Calculated properties

HSE gives Ga₃AlPAs₃ [Amm2] a formation enthalpy of -0.51 eV/atom.